Calculated properties

| crystal | symmetry | functional | volume [Å³ per atom] |
|---|---|---|---|
| MgAgAs-type PtTiGe | - | DFT-LDA | 16.9 |
| Cs2PdH6 (cesium palladium hydride) | #225 | DFT-LDA | 18.2 |
| SrCa2Ni3Si6 | C2/m | r2SCAN+rVV10 | 17.8 |
| Sr2PdAuN | P4/mmm | HSE06 hybrid DFT | 22.6 |
| TiMo2Al intermetallic | #216 | r2SCAN meta-GGA | 15.5 |
| KLaTi2O6 (potassium lanthanum titanium oxide) | #44 | LC-ωPBE | 11.8 |
| V3PdN (vanadium palladium nitride) | #221 | DFT (PBEsol) | 11.8 |
| Al2GaB2P5 | #44 | DFT (PBEsol) | 16.5 |
| MoHf2SiC4 | #156 | r2SCAN meta-GGA | 13.6 |
| LiRbK2OI2 | I4mm | r2SCAN meta-GGA | 34.5 |
| LaHfRh2 intermetallic | #123 | PET-OMat-S (machine-learned potential) | 20.1 |
| Cu2InAlTe4 | I-4 | PET-MAD-S 1.6+D3(BJ) (machine-learned potential) | 28.3 |